First-principles data

- Hf6NbC7 in R-3m, neutral Hf vacancy (site 2 of 3), 42-atom cell, from the pure elements: r2SCAN meta-GGA formation enthalpy 9.57 eV
- Co4 Fe3, (001)-oriented film, t_film ≈ 10 Å, surface ∥ parent {100}_cubic, outermost Co → Ni: r2SCAN meta-GGA average DOS within approximately ±0.2 eV of the Fermi level 0.845 states/eV per atom, near-EF spin polarization -68.97 %, max. atomic spin moment ms 3.116 μ_B
- YMn2Ge2 in I4/mmm, (100) surface, 5.8 Å film: r2SCAN meta-GGA (remark: doubtful) surface energy per unit area 1.56 J/m^2
- Cd1 Mg1 Te3 Zn1 (0 1 0) in Imm2, 4.5 Å thick layer: HSE06 hybrid DFT surface energy per unit area 0.23 J/m^2
- Al1 Cu1 Mg14 in P-6m2, neutral V_{Mg} center (next to 2 Cu and 10 Mg), periodic cell with 48 atoms: HSE06 hybrid DFT average DOS within approximately ±0.4 eV of the Fermi level 0.298 states/eV per atom
- CuNiZn2Ge in P2/m: HSE06 hybrid DFT average DOS within approximately ±0.4 eV of the Fermi level 0.213 states/eV per atom
- As2 Ba5 (0 0 1) in C2/c, 12.9 Å thick layer: GGA-PBEsol surface energy per unit area 0.48 J/m^2
- IGZO (InGaZnO4) in R3m: RS-DDH computed max. energy gap near EF 3.401 eV, computed energy separation between the highest filled and lowest empty states 3.401 eV [experiment: InGaZnO4 (phase not stated): band gap = 3.4 eV]
- Ag1 Au3 In1 in C2/c: PET-OMat-S (machine-learned potential) mean atomic volume 18.7 Å3/atom
- Al7 Co1 Ni4 Pt2 in Pm: SevenNet-l3i5 (machine-learned potential) (remark: doubtful: it relaxed to a cell whose proportions differ from the given one's by over 8%) mean atomic volume 12.8 Å3/atom
- beta-yttrium disilicate in C2/m, Ru_{Si} center, site fraction 1/6: HISS computed max. energy gap near EF 4.146 eV, computed energy separation between the highest filled and lowest empty states 4.146 eV
- potassium cyanamide (K2CN2) in C2/m, (1 0 0) surface, 5.4 Å thick layer: r2SCAN meta-GGA surface energy per unit area 0.26 J/m^2
- silica (SiO2) in I-42d, Li_{Si} center, 6.25% Li doping: optPBE-vdW net spin magnetic moment per cell 2.999 μ_B, max. atomic spin moment ms 0.512 μ_B
- KRb3Na2Ir2Br12 in Cm: PET-MAD-S 1.6 (machine-learned potential) bulk elastic modulus 11 GPa
- BaIr2BAs in I4mm, (100) surface, 11.9 Å film: HSE06 hybrid DFT computed energy gap 0.00 eV
- Co1 V5 (0 1 0) in Cmmm, 6.1 Å thick layer: HSE06 hybrid DFT average DOS within approximately ±0.2 eV of the Fermi level 0.912 states/eV per atom
- Y5Au4Al in P4/mmm, (101) surface, 13.9 Å film: mBEEF work function 3.62 eV
- SnSi7 in P2/m, Al substituting for Si (site 5 of 7), 1 in 28: GGA-PBEsol computed energy separation between the highest filled and lowest empty states 0.000 eV
- Al2 C4 Ta1 Ti5 in P-3m1, neutral V_{Ta} center, 48-atom cell, chemical potentials of the pure elements: r2SCAN+SOC formation enthalpy 5.72 eV
- B6 Sc1 V2 (10-10) in P6/mmm, 13.6 Å thick layer: r2SCAN+D3(BJ)-ATM surface energy per unit area 4.34 J/m^2
- Bi1 Sb1 Sc2 (0 1 0) in Pbcm, 7.2 Å thick layer: r2SCAN meta-GGA average DOS within approximately ±0.2 eV of the Fermi level 0.121 states/eV per atom
- Hf1 N5 Ti3 Zr1 in I4mm, neutral Ti_{Hf} center, 50-atom cell, chemical potentials of the pure elements: PET-OMAD-S (machine-learned potential) formation enthalpy -0.02 eV
- Cu11 Sb3 in Pm, neutral V_{Sb} center (site 2 of 3), 28-atom simulation cell, Cu-rich chemical potentials: r2SCAN meta-GGA formation enthalpy 1.78 eV
- Al3 Li1 Ni3 Sc3 Zn2 in Imm2: r2SCAN+rVV10 average DOS within approximately ±0.4 eV of the Fermi level 0.474 states/eV per atom, excess enthalpy over a mechanical mixture of F-43m ScNiZnAl and F-43m ScNiLiAl -7.563 meV/atom
- Au1 Ca1 In1 Mg1 (1 1 0) in C2/m, 8.2 Å thick layer: HSE12s+SOC average DOS within approximately ±0.2 eV of the Fermi level 0.563 states/eV per atom
- Ag1 Pt1 Zn7 in Fmm2: GGA-PBEsol average DOS within approximately ±0.4 eV of the Fermi level 0.245 states/eV per atom, excess enthalpy over a mechanical mixture of I4/mmm PtZn8 and I4/mmm PtAg8 -26.18 meV/atom
- Bi4 Mg5 Sr1 in P-3m1, neutral V_{Bi} center (4-fold site), periodic cell with 40 atoms: GGA-PBEsol computed max. energy gap near EF 0.339 eV, computed energy separation between the highest filled and lowest empty states 0.000 eV
- Mg4Hf4SbAs3 in Amm2: optB88-vdW average DOS within approximately ±0.4 eV of the Fermi level 0.418 states/eV per atom
- Mo1 N6 Nb2 Zr3 in P-6m2, neutral V_{Mo} center, 48-atom cell, chemical potentials of the pure elements: SG4 (remark: doubtful: it includes the strain energy of another functional's geometry) formation enthalpy 1.25 eV
- Al3 Nb1 Ru6 Ti2 in C2/m, neutral V_{Ru} center (next to 4 Al, 1 Nb and 3 Ti), periodic cell with 24 atoms: r2SCAN+D3(BJ)-ATM+SOC average DOS within approximately ±0.4 eV of the Fermi level 0.588 states/eV per atom
- Hf2 Nb1 Sn4 Ta3 Zr2 in C2: r2SCAN+D3(BJ)-ATM mean atomic volume 20.8 Å3/atom
- K1 Na1 Se2 Zn1, (001)-oriented film, thickness t ≈ 8 Å (ordered-cell indices), Te substitution at the outermost Se sites: HSE06 hybrid DFT computed smallest direct gap 2.780 eV